DFT results

r²SCAN+U+rVV10 gives orthorhombic CoOBr2 (space group Immm, orthorhombic) a formation energy from the elements of -0.34 eV atom⁻¹.
DFT (r2SCAN) predicts that La2Ir4CuGa3 (space group P-4m2) has a formation energy from the elements of -0.69 eV atom⁻¹.
r²SCAN+rVV10 gives monoclinic C7H4ClFO (space group P2_1/c, monoclinic) a formation energy from the elements of -0.32 eV atom⁻¹.
DFT (r2SCAN) gives monoclinic Sm3Tb(PO4)4 (space group Cm, monoclinic) a formation energy from the elements of -3.28 eV atom⁻¹.
r²SCAN+rVV10 predicts that monoclinic Tl2AgICl6 (space group C2/m, monoclinic) has a formation energy from the elements of -0.74 eV atom⁻¹.
DFT (r2SCAN) gives CmSi3N5 (space group P212121) a formation energy from the elements of -1.40 eV atom⁻¹.
DFT (r2SCAN) gives hexagonal Y3Mg3Pd2Pt (space group P-62m, hexagonal) a formation energy from the elements of -0.79 eV atom⁻¹.
DFT (r2SCAN) predicts that rhombohedral CdNpF6 (space group R-3, rhombohedral) has a formation energy from the elements of -3.38 eV atom⁻¹.
DFT (r2SCAN) predicts that hexagonal BaAg2In (space group P6_3/mmc, hexagonal) has a formation energy from the elements of -0.32 eV atom⁻¹.
DFT (r2SCAN) gives AgCrHfS4 (space group Imma) a formation energy from the elements of -1.20 eV atom⁻¹.
r²SCAN+rVV10 gives triclinic C14H28Eu2N4O24 (space group P-1, triclinic) a formation energy from the elements of -1.00 eV atom⁻¹.
DFT (r2SCAN) gives Ag2Nb4O11 (space group R3c) a formation energy from the elements of -2.42 eV atom⁻¹.
DFT (r2SCAN) gives orthorhombic Y3NS3 (space group Pnma, orthorhombic) a formation energy from the elements of -2.29 eV atom⁻¹.
r²SCAN+rVV10 gives tetragonal KTbTe4 (space group P4/nbm, tetragonal) a formation energy from the elements of -1.11 eV atom⁻¹.
DFT (r2SCAN) predicts that CsPu3F9 (space group Amm2) has a formation energy from the elements of -3.77 eV atom⁻¹.
r²SCAN+rVV10 predicts that AgTeS2Br (space group P21/m) has a formation energy from the elements of -0.12 eV atom⁻¹.